DFT results

Crystal; Space group; System; Functional; Remark; Result; experimental value
FeB-type MnB; Pnma; -; r²SCAN; -; largest B–ligand distance in the first coordination shell 1.798 Å; -
Nb1 V10 W1; C2/m; Immm order; r²SCAN; -; "lattice parameter a 8.570 Å; b lattice parameter 6.066 Å; lattice parameter c 6.758 Å; volumetric mass density 7.834 g/cm³; mean nearest-neighbor separation 2.549 Å"; -
Cs2MoBr5I; I4mm; -1.5% biaxial strain in the (001) plane; PBEsol; -; "lattice parameter a 7.559 Å; lattice parameter c 10.73 Å; volumetric mass density 4.811 g/cm³; mean nearest-neighbor separation 2.832 Å; minimum first-shell coordination distance d_min of Cs 3.780 Å; largest Cs–ligand distance in the first coordination shell 3.797 Å"; -
MnMo5; Cmmm; -; PET-OMat-S (machine-learned potential); "not the ground state; without LO-TO splitting"; highest optical phonon frequency at Γ 252 1/cm; -
Ge2 Hf2 Ni4 Si2 Zr1; Immm; -; PBEsol; -; formation energy -0.9 eV per atom; -
Cd1 Hg1 Se2; R3m; -; PBEsol; -; cell volume per atom 29 Å^3/atom; -
Ge2 Lu1 O7 Y1; C2; -; HSE06; -; calculated minimum direct energy gap 5.749 eV; -
C4 Cr1 Mo2 W1; Cm; -; PBEsol; -; cell volume per atom 10 Å^3/atom; -
Ba4 Ni1 O8 Ta1; Cmmm; -; r²SCAN; doubtful; hole effective mass (harmonic mean over directions) 0.792 m_0; -
As2 Cd1 Cu1 La1; P3m1; -; HSE06; -; bulk modulus B 60 GPa; -
Cd1 Ce1 O1 P1; R3̄m; -; PBEsol; -; highest spin magnetic moment among all atomic sites 0.836 Bohr magnetons; -
Ir2 Y1 Zn3; P6/mmm; -; LDA; -; calculated band gap Eg 0.0 eV; -
Al1 N1; F4̄3m; at 9 GPa; HSE06; doubtful; hole effective mass (harmonic mean over directions) 0.671 m_0; -
Cd1 Cs2 Se3 Sn1 Te1; Cmm2; -; HSE06; -; cell volume per atom 36 Å^3/atom; -
Ni3 Zr2; Cmce; -; r²SCAN; -; "volumetric mass density 7.843 g/cm³; mean nearest-neighbor separation 2.457 Å; lattice parameter a 4.943 Å; b lattice parameter 8.545 Å; lattice parameter c 7.188 Å; Zr-site bond length averaged over the 15 nearest neighbours 2.975 Å"; Ni3 Zr2 (amorphous): density 7.81 g/cm³
CsAuBr2; P4/nmm; -; r²SCAN; without LO-TO splitting; highest optical phonon frequency at Γ 167 1/cm; -
C2 Ti1 Zr2; Immm; -; SevenNet-0 (machine-learned potential); -; formation energy -0.7 eV per atom; -
Pb3 S2 Te1; P3̄m1; P-3m1 order with 17% unlike pairs; PBEsol; -; E − E(P3̄m1 order, 33% unlike pairs) 0.940 meV/atom; -
Cs1 Sb1 Te2; R3m; +2.4% shear strain between [0001] and [11-20]; PBEsol; doubtful; hole effective mass (harmonic mean over directions) 1.335 m_0; -
Pd10 S7 Se1; P1; -; r²SCAN; -; cell volume per atom 17 Å^3/atom; -
C1 O2; P4₂/mnm; -; SCAN0; -; calculated minimum direct energy gap 10.00 eV; -
Ag1 B1 C4 N3 P1; R3m; +1.2% uniaxial strain along [11-20]; PET-OMat-S (machine-learned potential); -; "strain energy 0.004 meV/atom; uniaxial stress (tension positive) 0.082 GPa"; -
Ca1 F6 Ni1; R3̄; +2.4% biaxial strain in the (11-20) plane; r²SCAN; -; cell volume per atom 13 Å^3/atom; -
Ag1 As1 Sc2 Se2; I4̄m2; on the lattice of AgIn2AsSe2; WC; -; calculated minimum direct energy gap 1.499 eV; -